r²SCAN run on w-aluminium nitride, Zn substituting for Al paired with Si substituting for Al, q = 0, point group C1 finished: mean separation of the defect's silicon atom from 4 neighbouring nitrogen atoms = 1.773 angstrom, net integrated spin magnetization = 0 μB